bare AlN(10-10), surface Al atom (bonded to 3 N, and to F of the adsorbate; level with the adsorbate-free surface's top heavy atom; one of 4 alike) beside reacted MoF6 (split into F4Mo (on Al and N) and 2 × F (on Al)), coverage 1.08 per nm²
functional: PBEsol ΔSCF on r²SCAN+rVV10 geometries
remark: its lab check passed, but had no case like this; its calibration, in a metal, may not carry over; other products may be lower
Al 2p3/2 BE (vs. E_vac of the adsorbate-free surface, one-point calibration to experiment): 78.02 eV

am-Al₂O₃ with a surface OH concentration of 7.2 per nm², surface Al atom (bonded to 5 O, and to O of the adsorbate; 2.0 Å below the adsorbate-free surface's top heavy atom) beside intact adsorbed Ti(OiPr)4, surface concentration Γ = 0.45 nm⁻²
functional: PBEsol ΔSCF on r²SCAN+rVV10 geometries
remark: its lab check passed, but had no case like this; one small patch, and a learned potential made the glass; the surface is metastable, as it has a lower form; its calibration, in a metal, may not carry over; a bond of the surface opens
Al 2p3/2 BE (vs. E_vac of the adsorbate-free surface, one-point calibration to experiment): 79.50 eV

NH₂-, OH- and NH-terminated amorphous Si₂N₂O (1.7, 3.4 and 3.4 per nm², respectively), Al atom (bonded to 3 C, and to O of the surface) of intact adsorbed AlMe3, surface concentration Γ = 0.85 nm⁻²
functional: r²SCAN ΔSCF on r²SCAN+rVV10 geometries
remark: its lab check passed, but had no case like this; one small patch, and a learned potential made the glass; the surface is metastable, as it has a lower form; its calibration, in a metal, may not carry over
Al 2p3/2 BE (vs. E_vac of the adsorbate-free surface, one-point calibration to experiment): 77.19 eV

am-HfO₂ with a surface OH concentration of 6.7 per nm², Al atom (bonded to H and 2 C, and to O of the surface) of intact adsorbed AlHMe2, surface concentration Γ = 0.84 nm⁻²
functional: PBEsol ΔSCF on r²SCAN+rVV10 geometries
remark: its lab check passed, but had no case like this; one small patch, and a learned potential made the glass; its calibration, in a metal, may not carry over
Al 2p3/2 BE (vs. E_vac of the adsorbate-free surface, one-point calibration to experiment): 76.92 eV

fluorinated wurtzite ZnO(10-10), with 11.9 F per nm², Al atom (in AlCl2; bonded to 2 Cl, and to F and O of the surface) of reacted AlCl3 (split into AlCl2 (on F and O) and Cl (on Zn)), coverage 0.75 per nm²
functional: HSE06 ΔSCF on r²SCAN+rVV10 geometries
remark: its lab check passed, but had no case like this; the surface is metastable, as it has a lower form; its calibration, in a metal, may not carry over; other products may be lower
Al 2p3/2 BE (vs. E_vac of the adsorbate-free surface, one-point calibration to experiment): 81.35 eV

bare Al(111), surface Al atom (bonded to 8 Al, and to O of the adsorbate; 0.2 Å above the adsorbate-free surface's top heavy atom; one of 2 alike) beside intact adsorbed RuO4, coverage 0.91 per nm²
functional: r²SCAN ΔSCF on r²SCAN+rVV10 geometries
remark: its lab check passed, but had no case like this; at best metastable, as a reacted form is lower
EB(Al 2p3/2) (EF = 0, calibrated to one experimental line): 72.68 eV
Al 2p3/2 binding energy shift relative to the substrate peak: 0.03 eV
initial-state contribution to the Al 2p3/2 core-level shift relative to the substrate peak: -0.19 eV
Al 2p3/2 core-level shift from the substrate line (final-state part only): 0.22 eV

hydroxylated anatase TiO2(001), with 4.7 terminal OH per nm², Al atom (bonded to 3 Cl, and to O of the surface) of intact adsorbed AlCl3, coverage 0.78 per nm²
functional: r²SCAN ΔSCF on r²SCAN+rVV10 geometries
remark: its lab check passed, but had no case like this; the real surface's full reconstruction is left out; its calibration, in a metal, may not carry over
Al 2p3/2 BE (vs. E_vac of the adsorbate-free surface, one-point calibration to experiment): 80.23 eV

amorphous Ta2O5 with 4.7 OH per nm², Al atom (in AlCl; bonded to Cl, and to 3 O of the surface) of the adsorbed product of the step O-H* + O-AlMeCl* → (O)2AlCl* + CH4 (earlier: AlMe2Cl monomer binds at O-H and loses Me as CH4), coverage 0.79 per nm²
functional: r²SCAN ΔSCF on r²SCAN+rVV10 geometries
remark: its lab check passed, but had no case like this; one small patch, and a learned potential made the glass; the surface is metastable, as it has a lower form; its calibration, in a metal, may not carry over; the product may have lower forms
Al 2p3/2 BE (vs. E_vac of the adsorbate-free surface, one-point calibration to experiment): 79.26 eV

hydroxylated hexagonal La₂O₃(0001) (10.0 OH/nm²), Al atom (in C4H10Al; bonded to 2 C, and to 2 O of the surface) of the adsorbed product of the step O-H* + AlEt3 → O-AlEt2* + C2H6, surface concentration Γ = 0.83 nm⁻²
functional: HSE06 ΔSCF on r²SCAN+rVV10 geometries
remark: its lab check passed, but had no case like this; one of several forms of this termination; the surface is metastable, as it has a lower form; its calibration, in a metal, may not carry over; the product may have lower forms; a little less sure, as it converged slowly
Al 2p3/2 BE (vs. E_vac of the adsorbate-free surface, one-point calibration to experiment): 76.20 eV

α-cristobalite SiO₂(101) slab with single (Q3) silanols at a coverage of 4.9 nm⁻², Al atom (in C2H4Al; bonded to 2 C, and to 2 O of the surface) of the adsorbed product of the step O-AlEt2* → O-Al(CH2CH2)* + C2H6 (earlier: AlEt3 monomer binds at O-H and loses Et as C2H6), surface concentration Γ = 0.61 nm⁻²
functional: r²SCAN ΔSCF on r²SCAN+rVV10 geometries
remark: its lab check passed, but had no case like this; its calibration, in a metal, may not carry over; the product may have lower forms
Al 2p3/2 BE (vs. E_vac of the adsorbate-free surface, one-point calibration to experiment): 79.25 eV

bare (010)-oriented β-Ga₂O₃ surface, Al atom (in AlCl2; bonded to 2 Cl, and to 2 O of the surface) of reacted AlCl3 (split into AlCl2 (on Ga and O) and Cl (on Ga)), surface concentration Γ = 0.73 nm⁻²
functional: r²SCAN ΔSCF on r²SCAN+rVV10 geometries
remark: its lab check passed, but had no case like this; the surface is metastable, as it has a lower form; its calibration, in a metal, may not carry over; other products may be lower
Al 2p3/2 BE (vs. E_vac of the adsorbate-free surface, one-point calibration to experiment): 80.84 eV

clean Cu(111), Al atom (in AlCl2; bonded to 2 Cl, and to 3 Cu of the surface) of the adsorbed product of the step AlCl3 → AlCl2* + Cl*, surface concentration Γ = 1.14 nm⁻²
functional: r²SCAN ΔSCF on r²SCAN+rVV10 geometries
remark: its lab check passed, but had no case like this; its calibration, in a metal, may not carry over; the product may have lower forms
EB(Al 2p3/2) (EF = 0, calibrated to one experimental line): 73.56 eV